## rhombohedral Mg₂ZrGeO₆ (R3, no. 146)
SevenNet-l3i5 (machine-learned potential) results
bulk elastic modulus: 142 GPa